DFT results

4H-SiC [P63mc], B on C's site next to F on C's site, 4H polytype, charge +2, Cs symmetry
functional: HSE06 at r²SCAN's lattice
average distance between the defect B atom and 3 neighboring Si atoms: 1.889 Å
bond length r(F–Si) in the defect centre: 1.826 Å

c-Si, B-vacancy complex (Va_Si–B_Si), Cs geometry, charge q = 0
functional: r²SCAN
mean B–Si distance over 3 neighbors of the defect B atom in a 64-site cell with one k-point: 2.038 Å
total spin moment m_spin: 1 μ_B